We ran LDA on wurtzite-structure Al0.67Sc0.33N with 12.5% cation-site occupancy by hafnium and 4.17% charge-compensating metal-site vacancies (stress-free, one quasi-random Al24Sc16Hf6N48 cell, single domain) (remark: the same calculation in r2SCAN+rVV10 missed its lab check; functionals disagree widely) and found that its d33 is 99.9 pm/V and its effective piezoelectric coefficient d33,f of a clamped film along c is 31.26 pm/V.
When charge-compensated Ga-doped tetragonal ZrO2 (P42/nmc) with Ga on 12.5% of cation sites and vacancies on 3.12% of O sites (clamped to the polar phase's (001) plane at 0% biaxial strain, in its own lowest orientation, one quasi-random Zr28Ga4O62 cell) is calculated with PBEsol (remark: not checked against measurements; the tetragonal cell is distorted, and is tetragonal only on average), the orientationally averaged ε∞ is 5.35.
When a single Pd atom adsorbed on clean GaN(10-10) is calculated with rev-vdW-DF2 (remark: the same calculation in r2SCAN+rVV10 missed its lab check on metal adatoms), the adatom adsorption energy E_ads (gas-phase atom as zero, negative if bound) is -2.710 eV.
We ran ωB97M-V//ωB97X-D3(BJ) on gaseous IrS3 (name: iridium trisulfide) (remark: spin-contaminated) and found that its sulfur 3p content of the orbital vacated by vertical electron removal is 71 %, its iridium 5d content of the orbital vacated by vertical electron removal is 29 % and its root-mean-square orbital radius r_rms of the electron removed by vertical ionization is 2.0 Å.
When the splitting of the cyclic adsorbate CH(O)CHCHCHCHCH into adsorbed C6H6 and one oxygen adatom on the (211) face of iridium is calculated with harmonic transition-state theory on rev-vdW-DF2 (remark: this method missed its lab check on barriers), the log₁₀ of the forward rate constant kf (s⁻¹) at 200 °C is 3.2, the log₁₀ of the forward rate constant kf (s⁻¹) at 300 °C is 4.9, the log₁₀ of the forward rate constant kf (s⁻¹) at 400 °C is 6.1 and the lg(k_rev/s⁻¹) at 300 °C, site-normalised, unit coverages is -5.5.
We ran r²SCAN+rVV10 + SOC on Au_ads on free-standing monolayer puckered SnSe (remark: one charge is never the lowest in HSE06 (negative U); such values missed their lab check) and found that its E(+/0) - E_VBM is 0.89 eV, its E_CBM - E(+/0) is 0.41 eV, its ε(+1/0) − E_vac is -3.75 eV, its E(0/−) - E_VBM is 0.74 eV, its E_CBM - E(0/−) is 0.56 eV and its ε(0/-1) − E_vac is -3.90 eV.
We ran PBE0-D3(BJ)//ωB97X-D3(BJ) on gaseous TiF3(NH3) (name: amminetrifluorotitanium) (remark: not checked against measurements) and found that its IE_v is 7.84 eV, its adiabatic ionisation energy is 7.14 eV and its vertical electron affinity (VEA) is 0.22 eV.
When a near-interfacial (V_O + NH) defect in a-SiO2/a-InGaZnO4 heterostructure model 2 (0.5 Å into the amorphous InGaZnO4 from interface 1) is calculated with r²SCAN (remark: one site in one model; one charge is only metastable; the glass itself may hold the carrier; the passivant doesn't stay bonded at the defect; includes a wider rearrangement of the stack; the same calculation in HSE06 missed its lab check), the (+3/+1) charge transition level above the VBM of amorphous InGaZnO4 is -0.15 eV and the (+2/+1) charge transition level above the VBM of amorphous InGaZnO4 is -0.38 eV.
When the gas-phase reaction Ti(MeCp)(NH2)3 → Ti(MeCp)(NH2)2 + NH2 is calculated with a collision-limit estimate on ωB97M-V//PBE0-D3(BJ) (remark: not checked against measurements; unsure, as CCSD(T) disagrees), the upper bound on log10(k∞/s⁻¹) at 200 °C is -14.3, the upper bound on log10(k∞/s⁻¹) at 300 °C is -8.6 and the upper bound on log10(k∞/s⁻¹) at 400 °C is -4.7.
When molybdenum as a solute on the (111) face of Cu in Fm-3m, cubic (unreconstructed, with the B step (close-packed, with a triangular microfacet), on the vicinal (332) surface with terraces 11.7 Å wide, one Mo per 7.6 Å of step, with Mo as an adatom on the terrace) is calculated with PBEsol (remark: converged only to about 0.04 eV), the ΔΦ relative to the clean surface is -0.57 eV.
When an O atom (bonded to 4 In; 3.80 Å from the defect) at interstitial H (charge +1; as a hydroxyl; nearest metals In at 2.7 Å, In at 2.8 Å, In at 2.8 Å, Ga at 3.0 Å and In at 3.2 Å) in indium gallium oxide (amorphous, 3 In per 1 Ga) is calculated with r²SCAN (remark: such values missed their lab check; a learned potential made the glass; includes a lasting rearrangement of the glass), the ¹⁷O NMR quadrupolar coupling parameter C_Q is 2.27 MHz and the quadrupolar asymmetry parameter ηQ is 0.27.
We ran PBE0-D3(BJ)//ωB97X-D3(BJ) on the gas-phase dissociation CClBrI2 → CBrI2 + Cl (remark: not checked against measurements) and found that its bond cleavage energy at 0 K is 2.74 eV.